{"compound": "B solute at the (10-12)[1-210] STGB in hcp Ru", "system": "interstitial, 5.84 solute atoms/nm²", "method": "r2SCAN", "remark": "the solute changed the boundary's structure", "shortest B-Ru contact [Å]": 2.05, "Bader charge of the B solute [e]": -0.05, "Δδn (normal expansion, relative to clean GB) [Å]": 0.32}
{"compound": "Sr- and O-deficient SrHfO3 perovskite (1 V_Sr and 1 V_O in 8 formula units)", "system": "min-energy config. found, stress = 0, SG Pm, axes apc ≤ bpc ≤ cpc", "method": "PBEsol", "remark": "the same calculation in r2SCAN+rVV10 missed its lab check", "soft-mode wavenumber along a [cm-1]": 224, "wavenumber of the soft transverse optical phonon polarised along b [cm-1]": 238, "soft phonon frequency for polarization along c [cm-1]": 200, "relative weight of the soft mode in the phonon part of the permittivity (E ∥ a)": 0.13, "relative weight of the soft mode in the phonon part of the permittivity (E ∥ b)": 0.13, "ratio of the soft-mode dielectric strength to the ionic permittivity along c": 0.14}
{"compound": "monoclinic hafnium(IV) oxide", "space_group": "P21/c", "system": "complex of a carbon dopant on an oxygen site and a silicon dopant on a hafnium site, net charge -2, at the O lattice position having 4 Hf atoms 2.14 to 2.25 Å away", "method": "r2SCAN", "remark": "such values missed their lab check", "initial-state O 1s BE shift vs. pristine bulk (one atom, 3.2 Å from defect center) [eV]": -1.08, "initial-state O 1s BE shift vs. pristine bulk (one atom, 3.5 Å from defect center) [eV]": -0.44, "initial-state O 1s BE shift vs. pristine bulk (one atom, 3.6 Å from defect center) [eV]": -0.48, "initial-state O 1s BE shift vs. pristine bulk (one atom, 3.8 Å from defect center) [eV]": -0.44}
{"compound": "zinc-blende aluminium arsenide", "system": "phosphorus dopant on an aluminum site", "method": "DD-RSH-CAM", "(1+/2+) thermodynamic transition level above the valence band edge [eV]": 0.90, "(1+/2+) thermodynamic transition level below the conduction band edge [eV]": 1.33, "(0/1+) thermodynamic transition level above the valence band edge [eV]": 1.31, "(0/1+) thermodynamic transition level below the conduction band edge [eV]": 0.92, "(1-/0) thermodynamic transition level above the valence band edge [eV]": 2.06, "(1-/0) thermodynamic transition level below the conduction band edge [eV]": 0.18}
{"compound": "InGaZnO4 (amorphous, 6.9 surface OH per nm²)", "system": "C atom (in C2H6Ga; bonded to 3 H and Ga; one of 2 alike) of reacted GaMe3 (split into C2H6Ga (on O) and CH3 (on Ga)), 0.86 nm⁻² coverage", "method": "r2SCAN on r2SCAN+rVV10 geometries", "remark": "one small patch, and a learned potential made the glass; the surface is metastable, as it has a lower form; other products may be lower", "net Bader charge of the carbon atom in the ground state [e]": -0.44, "C Bader charge (core-hole state, incl. hole charge) [e]": -1.22, "change in adsorbate Bader electron population from the ground state to the core-hole state (overestimates electron transfer)": 0.18, "highest minus lowest initial-state C 1s core-level shift (CLS) among like atoms [eV]": 0.08}
{"compound": "gaseous Ge(OMe)3⁺", "system": "cation of: trimethoxogermanium", "method": "ωB97M-V//ωB97X-D3(BJ)", "spin multiplicity of the lowest electronic state": 1}
{"compound": "reaction MoCpN(CO)* → MoCpN* + CO* on Mo(110)", "method": "harmonic transition-state theory on r2SCAN+rVV10//rev-vdW-DF2", "remark": "the same calculation in rev-vdW-DF2 missed its lab check on barriers", "log10 k_fwd (s⁻¹) at 200 °C": 3.4, "log10 k_fwd (s⁻¹) at 300 °C": 5.2, "log10 k_fwd (s⁻¹) at 400 °C": 6.4, "log10 of the reverse rate coefficient in s⁻¹ per surface site at 300 °C, for unit coverages of the reacting species": 10.3}
{"compound": "free-OH-terminated a-SiO2 with 0.7 HCl/nm² adsorbed (rearranged structure)", "system": "removal of one surface atom as H2O(g), 1.45 nm² slab cell", "method": "r2SCAN+rVV10", "remark": "not checked against measurements; a rebuilt layer, which a real surface needn't reach; an upper bound; one patch of a glass that a learned potential made", "removal energy at the easiest site found, with any ligands taken from the surface [eV]": 4.75}
{"compound": "W on Ga's site with added H near the interface of amorphous Al2O3 on amorphous InGa3Zn2O8", "system": "0.6 Å into the amorphous InGa3Zn2O8 from interface 1", "method": "r2SCAN", "remark": "one site in one model; includes a wider rearrangement of the stack; the passivant doesn't stay bonded at the defect; an unsure charge correction; not checked against measurements", "ΔE_pass relative to H2 molecules, EF at mid-gap of a-InGa3Zn2O8 (negative = exothermic) [eV]": -3.07}
{"compound": "AlMe3 adsorbed on GaN(10-10), with one F on each top Ga and one H on each top N", "system": "associative (non-dissociative) adsorption at 1.01 nm⁻²", "method": "rev-vdW-DF2//r2SCAN+rVV10", "remark": "not checked against measurements; counts from the monomer, though the vapour can be largely dimers; at best metastable, as a reacted form is lower in r2SCAN+rVV10", "electronic adsorption energy ΔE_ads, exothermic negative [eV]": -0.89}
{"compound": "adsorption of NH3 on InP(100)-(2×2) with P–P dimers, each bonded to one H", "system": "associative (non-dissociative) adsorption at 0.72 nm⁻²", "method": "ωB97M-V//r2SCAN+rVV10", "remark": "not checked against measurements", "electronic adsorption energy ΔE_ads, exothermic negative [eV]": -0.49}
{"compound": "Si•(O₂Si) dangling bond near the Si(110)/SiO2 boundary", "system": "a-SiO2 side of interface 1, d = 1.4 Å", "method": "HSE06", "remark": "one site in one model; this method missed its lab check", "+1/0 trap level above the silicon valence band edge [eV]": 0.62}